Simulation summary

Crystal	Method	Volume [Å3/atom]
cubic perovskite barium metasilicate	DFT (r2SCAN)	11